B at the Si position neighboring S at the O position (B_Si–S_O) in low quartz (silicon dioxide) (charge 0, spin 1/2, about C1 symmetry, nucleus: S with 1 Si at 2.09 Å, part of the defect and with the most spin) was studied in HSE06 hybrid DFT (remark: the isotropic part lacks core polarization), where its smallest-magnitude principal value of the ³³S hyperfine tensor equals -73.0 MHz, its intermediate-magnitude principal value of the ³³S hyperfine tensor equals -73.9 MHz and its largest-magnitude principal value of the ³³S hyperfine tensor equals 177 MHz.